Computed values

HSEsol, of the electrons alone, at long wavelengths run on Zn2Si2As3P (space group C2) finished: optical birefringence = 0.020, refraction index = 3.158
HSE06, of the electrons alone, at long wavelengths run on Tl2CdGeTe4 (space group I-42m) finished: optical birefringence = 0.085, refraction index = 3.210
PBE0, of the electrons alone, at long wavelengths run on cubic ordered Ba₀.₅Sr₀.₅Hf₀.₅Zr₀.₅O₃ (space group F4̄3m, no. 216) finished: optical birefringence = 0.000, refraction index = 2.009
r²SCAN0, of the electrons alone, at long wavelengths run on orthorhombic AgSbSiO₅ (space group Pnna, no. 52) finished: optical birefringence = 0.028, refraction index = 1.726
r²SCANh, of the electrons alone, at long wavelengths run on nordenskiöldine (CaSn(BO₃)₂) finished: optical birefringence = 0.111, refraction index = 1.731 [observed: size of the birefringence 0.118 (nordenskioldine), refractive index 1.778 (nordenskiöldine, at 589 nm, in the basal plane)]
HSE06, on the structure from r²SCAN+U+rVV10, of the electrons alone, at long wavelengths run on inverse trirutile Cr₂WO₆ finished: optical birefringence = 0.135, refraction index = 2.371
HSE06, on the structure from r²SCAN+U, of the electrons alone, at long wavelengths run on β-VTeO₄ (space group P2₁/c, no. 14) finished: optical birefringence = 0.135, refraction index = 2.058
r²SCAN, of the electrons alone, at long wavelengths run on trigonal ordered Mg₀.₂Zn₀.₈O (space group P3m1, no. 156) finished: optical birefringence = 0.012, refraction index = 1.988
r²SCAN, of the electrons alone, at long wavelengths run on Li3Nb3TeO12 (space group P1) finished: optical birefringence = 0.023, refraction index = 2.211
r²SCAN, of the electrons alone, at long wavelengths run on SrZrGeO5 (space group C2/c) finished: optical birefringence = 0.084, refraction index = 1.898
HSEsol, of the electrons alone, at long wavelengths run on orthorhombic InS (space group Pnnm, no. 58) finished: optical birefringence = 0.391, refraction index = 2.808
HSE06, of the electrons alone, at long wavelengths run on orthorhombic perovskite NaTaO₃ (space group Pnma, no. 62) finished: optical birefringence = 0.010, refraction index = 2.091
r²SCAN, of the electrons alone, at long wavelengths run on monoclinic Ca₂Zr₃O₈ (space group C2/m, no. 12) finished: optical birefringence = 0.212, refraction index = 1.931
HSE06, of the electrons alone, at long wavelengths run on monazite-type BiAsO₄ finished: optical birefringence = 0.100, refraction index = 2.052 [observed: refractive index 2.2 (rooseveltite, at 589 nm)]
r²SCANh, of the electrons alone, at long wavelengths run on α-RbN₃ finished: optical birefringence = 0.194, refraction index = 1.556
r²SCAN+U, of the electrons alone, at long wavelengths run on cubic CsBaCoF₆ (space group F4̄3m, no. 216) finished: optical birefringence = 0.000, refraction index = 1.568